Simulation summary

Compound & Symmetry & System & Method & Remark & Result \\
\hline
Ca$_3$BiO$_6$ & R$\bar{3}$ & - & PBEsol & - & average DOS within approximately ±0.4 eV of the Fermi level 0.957 states/eV per atom \\
Nb$_4$SiBi$_2$ & I4/mcm & - & HSE12s & - & average DOS within approximately ±0.4 eV of the Fermi level 0.474 states/eV per atom \\
In$_2$GaAs$_2$Sb & P$\bar{3}$m1 & substitutional Ge on the Ga site, sublattice concentration 1/4 & r²SCAN+rVV10 & - & average DOS within approximately ±0.4 eV of the Fermi level 0.439 states/eV per atom \\
Sn3SbBi3 & P-1 & - & PBEsol & - & average DOS within approximately ±0.4 eV of the Fermi level 0.546 states/eV per atom \\
Zr$_3$AlC$_2$ MAX phase & P6$_3$/mmc & substitutional La on the Zr site (6-fold site), sublattice concentration 1/24 & HSE06 & - & average DOS within approximately ±0.4 eV of the Fermi level 0.219 states/eV per atom \\
CaYZn$_{10}$ & Pmmm & neutral Ca self-interstitial, supercell size: 24 atoms & PBEsol & - & average DOS within approximately ±0.4 eV of the Fermi level 0.277 states/eV per atom \\
HfZr$_4$TiN$_6$ & P3m1 & - & HSE06 & - & average DOS within approximately ±0.4 eV of the Fermi level 0.281 states/eV per atom \\
SnGeIn$_4$Se$_8$ & R3m & neutral In vacancy (6-fold site), supercell size: 28 atoms & mBEEF & - & average DOS within approximately ±0.4 eV of the Fermi level 0.207 states/eV per atom \\
A15 Ti$_3$Au & - & substitutional Er on the Ti site, sublattice concentration 1/24 & PBEsol & - & average DOS within approximately ±0.4 eV of the Fermi level 1.277 states/eV per atom; spin polarization P close to the Fermi level -11.45 %; M$_{tot}$ per cell 2.999 μB; largest local spin magnetic moment μ$_{spin}$ 2.615 μB \\
Y$_6$CoSn$_2$ & P31m & neutral Y-on-Sn antisite, supercell size: 27 atoms & HISS & - & average DOS within approximately ±0.4 eV of the Fermi level 0.754 states/eV per atom \\
NaCl-type GaTe & - & - & optB88-vdW & doubtful & average DOS within approximately ±0.4 eV of the Fermi level 0.456 states/eV per atom \\
Nb6WIr & Amm2 & neutral W-on-Ir antisite, 32-atom cell & r2SCAN & - & average DOS within approximately ±0.4 eV of the Fermi level 0.775 states/eV per atom \\
Pt$_2$NiCu$_3$ & C2/m & substitutional Pd on the Pt site, sublattice concentration 1/12 & WC & - & average DOS within approximately ±0.4 eV of the Fermi level 0.725 states/eV per atom \\
SnGe5Si8 & R3m & - & optPBE-vdW & - & average DOS within approximately ±0.4 eV of the Fermi level 0.095 states/eV per atom \\
CaY$_3$Zr$_2$N$_6$ & C2/m & neutral N vacancy (next to 2 Ca, 3 Y and 1 Zr), supercell size: 36 atoms & PBEsol & - & average DOS within approximately ±0.4 eV of the Fermi level 0.225 states/eV per atom \\
Pt3TeS3Se2 & P3m1 & P substituting for S (site 1 of 3), 1 in 12 & r²SCAN+D3(BJ) & - & average DOS within approximately ±0.4 eV of the Fermi level 0.168 states/eV per atom \\
Ba2TiTaO6 & Fm-3m & neutral Ta-on-Ti antisite, 40-atom cell & HSE06 & doubtful & average DOS within approximately ±0.4 eV of the Fermi level 0.194 states/eV per atom \\
La$_7$YCo$_3$ & P3 & neutral interstitial O, supercell size: 33 atoms & HSEsol & - & average DOS within approximately ±0.4 eV of the Fermi level 0.821 states/eV per atom \\
Au5In & R32 & Al substituting for In, 1 in 4 & TPSS & doubtful & average DOS within approximately ±0.4 eV of the Fermi level 0.323 states/eV per atom \\
V2Mn3Al & P4/mmm & Ni substituting for Mn (next to 6 Mn and 8 V), 1 in 12 & r2SCAN & doubtful & average DOS within approximately ±0.4 eV of the Fermi level 0.609 states/eV per atom; spin polarization P close to the Fermi level -61.80 %; M$_{tot}$ per cell 5.307 μB; largest local spin magnetic moment μ$_{spin}$ 2.188 μB \\
LaAgCuZn$_3$ & P$\bar{6}$m2 & neutral Cu vacancy, supercell size: 36 atoms & PBEsol & - & average DOS within approximately ±0.4 eV of the Fermi level 0.502 states/eV per atom \\
Ag6InAl & R-3 & neutral In interstitial, 32-atom cell & TM & - & average DOS within approximately ±0.4 eV of the Fermi level 0.279 states/eV per atom \\
Ti2RuNiGe2 & Pmn21 & - & optPBE-vdW & - & average DOS within approximately ±0.4 eV of the Fermi level 0.693 states/eV per atom \\
6R-TaS$_2$ & - & - & optB86b-vdW & - & average DOS within approximately ±0.4 eV of the Fermi level 0.538 states/eV per atom \\